crystal  symmetry  system  functional  remark  result
monoclinic ZrO2  P21/c  Ga on Zr's site next to Hf on Zr's site, charge 0, spin 1/2, about C1 symmetry, nucleus: Ga with 6 O at 1.91 to 2.17 Å, part of the defect, 2.17 Å from the atom with the most spin  HSE06  a lower, rearranged state exists; the isotropic part lacks core polarization  isotropic hyperfine parameter a(⁶⁹Ga) -40.0 MHz; axial hyperfine coupling constant b of ⁶⁹Ga (with A∥ = a + 2b) -0.72 MHz
H_i in a-In-Ga-Zn-O (In:Ga:Zn = 5:1:3)  -  mean of the values at the individual sites  HISS + transition-state theory with r²SCAN prefactors  a learned potential made the glass; not checked against measurements; leaves out hops that are too fast for the theory, which lowers the mean  log10 proton hopping rate [s⁻¹], lowest-E$_{a}$ jump to a neighboring O, charge +1, 400 °C 7.4
(0001) surface of β-Si$_{3}$N$_{4}$ with NH$_{2}$ and NH coverages of 6.0 and 6.0 nm⁻²  -  O atom (in C3NiO3; bonded to C; one of 3 alike) of the adsorbed product of the step Ni(CO)4 → Ni(CO)3* + CO, θ = 0.67 nm⁻²  r²SCAN on r²SCAN+rVV10 geometries  the product may have lower forms  ground-state Bader charge of O -1.18 e; initial-state ΔBE(O 1s) range across like atoms (max − min) 0.17 eV
antipolar orthorhombic (Pbca) Hf0.5Zr0.5O2 with Ba on 6.25% of the cation sites and compensating vacancies on 3.12% of the O sites  -  clamped to the polar phase's (111) plane at +2% biaxial strain, in its own lowest orientation, one quasi-random Hf15Zr15Ba2O62 cell  r²SCAN+rVV10  -  effective coordination number of barium 7.4; mean bond distance of Ba to its bonded neighbours 2.655 Å; effective coordination number of hafnium 6.5; mean bond distance of Hf to its bonded neighbours 2.137 Å; effective coordination number of zirconium 6.4; mean bond distance of Zr to its bonded neighbours 2.151 Å
pristine Cu(111)  -  Si atom (bonded to 2 O and 2 C) of intact adsorbed SiMe2(OMe)2, θ = 1.14 nm⁻²  r²SCAN ΔSCF on r²SCAN+rVV10 geometries  not checked against measurements; the hole is probably overscreened in this small cell  core-level Si 2p3/2 binding-energy shift (relative to Si bonded to 2 O and 2 C in gaseous SiMe2(OMe)2, after adding the adsorbate-free surface's work function) 0.34 eV; final-state (screening) part of the Si 2p3/2 shift (relative to Si bonded to 2 O and 2 C in gaseous SiMe2(OMe)2, after adding the adsorbate-free surface's work function) -1.68 eV
zinc blende ZnO with Na on 4.17% of the cation sites and Al on 4.17% of the cation sites  -  stress-free, one quasi-random Zn44Na2Al2O48 cell  r²SCAN+rVV10  -  mean net Bader charge of Zn 1.28 e; mean net Bader charge of Al 2.56 e; mean net Bader charge of Na 0.85 e; mean net Bader charge of O -1.31 e
4H-SiC  -  pair made of an arsenic-for-silicon substitution and the hydrogen interstitial, Si site with quasi-cubic stacking, spin magnetic moments of 0 μB in the +2 charge state and 1 μB in the +1 charge state, with the +2 state in a metastable atomic configuration  HSE06  one charge is never the lowest (negative U); the pair isn't bound at some charges; from an extrapolated curve; such values missed their lab check  E(q = +1, R$_{eq}$ of q = +2) − E(q = +1, R$_{eq}$ of q = +1) 2.66 eV
a single Fe adatom at a close-packed step of fcc Co(100)  -  -  RPBE  the same calculation in r2SCAN+rVV10 missed its lab check on barriers  terrace migration energy for hopping, upper terrace 0.595 eV; hop barrier for an adatom attached at the step's foot, moving along the step 0.292 eV; E$_{a}$ for step descent by hopping (initial state at the upper step edge) 1.002 eV; Ehrlich–Schwoebel barrier for hopping (step-descent saddle energy minus terrace saddle energy) 0.466 eV; activation energy for step descent via the exchange mechanism, starting at the upper edge 0.737 eV; ESB for descent by exchange (descent transition state relative to terrace transition state) 0.200 eV
Pt$_{2}$Si  I4/mmm  self-supporting film (orientation (112), thickness 1.22 nm), 6-layer slab  r²SCAN  -  optimized spacing between layers 1 and 2, counted from the top surface 1.975 Å; optimized spacing between layers 2 and 3, counted from the top surface 2.010 Å; optimized spacing between layers 3 and 4, counted from the top surface 2.022 Å
solid Co(C7H10N2)2(C8H5F3NO)2 (C7H10N2 has SMILES CN(C)c1ccncc1, C8H5F3NO has SMILES [O-]C(=Cc1ccccn1)C(F)(F)F)  -  molecular crystal, space group P-1, Z = 1 in the primitive cell  PBE0-D4//rev-vdW-DF2  the same calculation in rev-vdW-DF2 missed its lab check on differences between like compounds; melting and decomposition are ignored; this method overstates metal-organics' vapor pressures, on average over tenfold; a free molecule has an imaginary mode; a very soft mode may overstate the entropy and pressure  log10 of the 25 °C saturation vapor pressure in Pa -13.3; log10 of the 275 °C saturation vapor pressure in Pa 2.7; log10 of the 325 °C saturation vapor pressure in Pa 4.2; log10 of the 375 °C saturation vapor pressure in Pa 5.5; solid–vapour equilibrium temperature at 1 Torr 533 K
a Ga vacancy near the interface of HfO2 on GaAs(110)  -  3.3 Å into the GaAs from interface 2, the lower (110) face of GaAs against HfO2, at a site bonded to 4 As  HSE06  one site in one model; a metastable level; a broken-symmetry spin state; this method missed its lab check  position of the vertical -1 → -2 level above the top of the valence band of GaAs 0.66 eV; structural relaxation energy after vertical charging, q = -1 to q = -2 0.33 eV; position of the vertical -2 → -1 level above the top of the valence band of GaAs 0.15 eV; structural relaxation energy after vertical charging, q = -2 to q = -1 0.18 eV; ΔQ (-1/-2) 4.8 amu^½ Å
ferroelectric orthorhombic HfO$_{2}$  -  iridium-for-hafnium substitution  DD-RSH-CAM  spin-orbit coupling matters here, and is left out; less sure for a partly filled d or f shell; an unsure finite-size correction  (−3/−5) charge transition level above the VBM 5.70 eV; (−3/−5) charge transition level below the CBM 1.43 eV
O(2×1)/Mo(110) with threefold-hollow adsorption at θ_O = 0.5  -  N atom (in C6H14N; bonded to 2 C, and to 2 Mo of the surface) of the adsorbed product of the step SiH3(NiPr2) → SiH3* + NiPr2*, θ = 0.89 nm⁻²  RPBE ΔSCF on r²SCAN+rVV10 geometries  its lab check passed, but had no case like this; the product may have lower forms  N 1s core-level binding energy (CLBE, Fermi-level reference, aligned to one measured peak) 397.81 eV
TiAl  P4/mmm  Cl randomly substituted for Al, Al-site fraction 12%, overall site fraction 5.9/100  PBEsol  many defects may have changed form on relaxing  typical Cl–Cl NN distance 3.61 Å; typical d$_{NN}$(Cl→Al) 2.93 Å; typical d$_{NN}$(Cl→Ti) 2.39 Å; typical Al–Al NN distance 2.75 Å; typical d$_{NN}$(Al→Ti) 2.78 Å; typical Ti–Ti NN distance 2.76 Å
trigonal YOF  -  rhodium-for-yttrium substitution  G0W0 from r²SCAN + r²SCAN relaxation energies  less sure for a partly filled d or f shell; an unsure finite-size correction; the carriers may be the host's own; a charge may not be stable; the host's gap may be too narrow; not converged with the cell's size; not checked against measurements  (−3/−4) charge transition level above the VBM 6.57 eV
H transfer from adsorbed HCOOH to the surface, leaving adsorbed HCOO, on Rh(111) already bearing 1.9 MeCp ligands per square nanometer  -  surface cell area 1.57 nm²  rev-vdW-DF2  this method missed its lab check on clean surfaces' barriers; the clean surface's cell may differ in width  ΔE$_{TS}$ relative to the clean surface (gas-phase reference for both) -0.12 eV
diffusion of the pair of substitutional Cu and a vacancy on Al sites along the Σ5 (310)[001] symmetric tilt grain boundary in L12 Al3Sc  -  -  PBEsol  not checked against measurements  E$_{seg}$ relative to the same defect in bulk Al$_{3}$Sc (negative = bound) -1.69 eV
amorphous InGaO_x (In/Ga = 2/1)  -  O atom (neighbours Ga at 1.86 Å (which has 4 O), In at 2.17 Å (5 O), In at 2.22 Å (7 O), In at 2.41 Å (7 O)), no defects, quench #4, broadening = 1 eV, energy calibrated to expt. ZnO peak  r²SCAN with a full core hole  such values missed their lab check; a learned potential made the glass  oxygen K-edge XAS onset (0.25 Mb cross-section threshold) 532.08 eV; O K-edge XAS intensity-weighted average energy (IWAE, 528–548 eV) 538.38 eV; energy position of peak 1 of 2 in the O K-edge X-ray absorption near-edge structure 533.5 eV; energy of the 2nd of 2 peaks in the O K-edge XANES 538.4 eV
W$_{2}$C  P-31m  rhenium diffusion by exchange with a vacancy, at a W lattice site with a paired W vacancy, rich limits bounded by the pure elements or by spontaneously forming vacancies, no competing compounds included  RPBE on r²SCAN geometries  the same calculation in r2SCAN missed its lab check; diffusion in real samples may be far faster  activation energy for diffusion including vacancy formation in the tungsten-rich limit 3.88 eV; activation energy for diffusion including vacancy formation in the carbon-rich limit 3.82 eV
amorphous Ga-Zn oxide (Ga:Zn = 1:1)  -  H atom (neighbours Ga at 1.56 Å (which has 3 O), Ga at 1.99 Å (3 O); nearest O at 2.52 and 2.61 Å) at an O vacancy holding one H (charge -1; as H on metal; the missing O was bonded to 2 Ga and 1 Zn; nearest metals Ga at 1.7 Å, Ga at 2.0 Å, Zn at 2.2 Å, Ga at 3.6 Å and Ga at 3.6 Å)  r²SCAN  such values missed their lab check, which had only other elements; a learned potential made the glass; metals trap two of the electrons  ²H NMR quadrupolar coupling parameter C_Q 0.077 MHz; EFG tensor asymmetry 0.19
Nb$_{4}$N$_{3}$  I4/mmm  platinum hopping between interstitial positions  RPBE on r²SCAN geometries  not checked against measurements  barrier to migration parallel to the (001) plane 3.22 eV; upper bound on the barrier to 3D long-range migration, E$_{m}$ 3.72 eV; highest saddle-point energy along the Pt diffusion path relative to bulk Pt 7.02 eV
HfZrO$_{4}$  Pc  pair made of a lanthanum-for-zirconium substitution and a scandium-for-hafnium substitution, polar orthorhombic phase, Hf and Zr in alternate (001) planes, charge -1, spin 1/2, about C1 symmetry, nucleus: O with 2 Zr at 2.04 to 2.17 Å and 1 Hf at 2.14 Å, 4.64 Å from the atom with the most spin  DD-PBE0 on HSE06 geometries  this charge is never the stable one  isotropic hyperfine parameter a for ¹⁷O -2.27 MHz; anisotropic ¹⁷O hyperfine coupling constant b (A∥ = a + 2b) -3.02 MHz; oxygen-17 quadrupole coupling constant (QCC) 1.31 MHz; Voronoi atomic spin population ρ 0.017 electrons
diamond (C)  -  pair made of a substitutional germanium impurity and a substitutional sulfur impurity, charge -1, spin 1/2, about Cs symmetry, nucleus: C with 4 C at 1.51 to 1.55 Å, 5.3 Å from the atom with the most spin, mean of 2 alike  HSE06  -  smallest-magnitude principal component of the carbon-13 HFC tensor 17.9 MHz; intermediate-magnitude principal value of the ¹³C hyperfine tensor 18.2 MHz; principal ¹³C hyperfine coupling constant of largest magnitude 21.1 MHz; part of the ¹³C hyperfine constant a$_{iso}$ due to core-electron spin polarization -0.68 MHz
Si  -  pair made of a substitutional gold impurity and a substitutional antimony impurity, charge 0, spin 1, about C3v symmetry, nucleus: Sb with 3 Si at 2.52 to 2.53 Å and 1 Au at 2.62 Å, part of the defect, 2.62 Å from the atom with the most spin  r²SCAN on HSE06 geometries  the ground state is unsure; rough, as it's sensitive to the k-mesh; the isotropic part lacks core polarization; in a test radical the isotropic part was over 25% off the all-electron value  isotropic ¹²¹Sb hyperfine coupling constant -75.0 MHz; anisotropic HFCC A$_{dip}$(¹²¹Sb) (with A∥ = A$_{iso}$ + 2A_dip) -3.00 MHz